crystal, symmetry, case, lab value, method, calculated Eg [eV]
Ba₄BiO₆, "R-3c, rhombohedral", (10-10) in-plane biaxial strain of +1.2%, -, HSE06, 0.0
CrAg3Te4, Ima2, -, -, r2SCAN, 0.0
C₁₄H₄S₁₂, "P-1, triclinic", at p = 2 GPa, -, DD-r²SCANH, 2.3
Ce₂HfO₆, "P-3m1, trigonal", -, -, LDA, 1.7
Cu2Ga2SSe3, P1, -, "CuGaS0.5Se1.5 (alloy, I-42d): optical gap 1.67 eV (absorption)", AM05, 0.4
CsAgCdSe₂, "I-4m2, tetragonal", at the lattice parameters of CsAgCdTe₂, -, HSE06, 1.5
TiO, P-62m, +1.5% biaxial strain in the (0001) plane, -, HSE03, 0.0
FeSi2, Fm-3m, +0.5% biaxial strain in the (111) plane, "unstrained FeSi2 (β, Cmce): band gap 0.87 eV (pseudo-direct, approximate)", r2SCAN, 0.0
NbMoC₂, "P-6m2, hexagonal", -, -, HSEsol, 0.0
Rb₂CdGeSe₄, "I-4, tetragonal", shear strain of +4.5% between the [100] and [001] directions, -, evGW0@r²SCAN, 3.1
Ir₂AgZn₅, "I4/mmm, tetragonal", +0.5% uniaxial deformation along [100], -, MS0, 0.0
NaHgPS₄, "I-4, tetragonal", -, -, r²SCANh, 3.2
Co₆NiTa₂V₂, "P3m1, trigonal", (0001) in-plane biaxial strain of -3%, -, HSEsol, 0.0
Mg3RuAu2, P4/mmm, -, -, PBEsol+DMFT, 0.0
Hf₃Ir₅, "Pbam, orthorhombic", -, -, PBEsol, 0.0
MgCo₂Si, "Fm-3m, cubic", -, -, PBEsol+DMFT, 0.0